At the r2SCAN+rVV10 level, the band of the Mo-O stretch of OH bonded to Mo (mixed with the motion of the slab's own bonds; one mode per cell) at the reacting site after the step O-MoCl4* + H2O → O-MoCl3(OH)* + HCl (earlier: MoCl5 binds at O-H and loses Cl as HCl) on α-cristobalite SiO2(101) with 4.9 single silanols per nm² (1.6 nm² cell) (remark: not checked against measurements; the product may have lower forms; less sure, as it couples to atoms that were held) shows an IR intensity per cell with the field normal to the surface of 5.5 km/mol.

According to rev-vdW-DF2, the band of the wag of BH2 bonded to two Ge (one mode per cell) at the reacting site after the step BH3(g) + H* → BH2* + H2(g) (at a surface Ge atom next to Ge) on Si(001)-(2×1) surface covered with adsorbed hydrogen (lateral cell size 2.4 nm²) (remark: not checked against measurements; the product may have lower forms) has an IR intensity per cell with the field normal to the surface of 2.1 km/mol.